DFT results

According to PBEsol, intermetallic Pt$_{2}$NiAg$_{3}$ (C2/m, No. 12) has a ΔH$_{f}$ of 0.04 eV atom⁻¹.

According to r2SCAN, praseodymium copper nitride (Pr$_{2}$CuN$_{3}$) (Immm, No. 71) has a ΔH$_{f}$ of -1.05 eV atom⁻¹.

According to r2SCAN+rVV10, magnesium lutetium tantalum oxide (Mg$_{2}$LuTaO$_{6}$) (R3, No. 146) (remark: doubtful: it includes the strain energy of another functional's geometry) has a ΔH$_{f}$ of -3.36 eV atom⁻¹.

According to PBEsol, Fe3Pd5 (Cmmm) (spins ferromagnetic) has a ΔH$_{f}$ of -0.07 eV atom⁻¹.